Crystal & Symmetry & expt. & Method & E$_{form}$ [eV atom⁻¹] \\
\hline
Co2Ni2Be3Si3 & P-3m1 & - & r²SCAN & -0.36 \\
Cu$_{2}$InS$_{4}$Sc & #121 & - & r²SCAN & -0.98 \\
F$_{12}$Fe$_{5}$Li$_{2}$ & #12 & - & PBE & -2.10 \\
BF$_{4}$Na & #82 & BF4Na (Cmcm): formation enthalpy -1844.7 kJ/mol (298 K) & PBE & -2.92 \\
layered Cs$_{3}$I$_{9}$Sb$_{2}$ & - & - & r2SCAN+rVV10 & -1.03 \\
NaVO2 & R-3m & - & r2SCAN+U & -2.35 \\
As$_{2}$O$_{3}$ & #19 & As2O3 (phase not stated): formation enthalpy -653.6 kJ/mol, or -1.355 eV/atom (298 K) & r2SCAN+D4 & -1.27 \\
PuZr2Si2Te2 & I4/mmm & - & PBE & -0.80 \\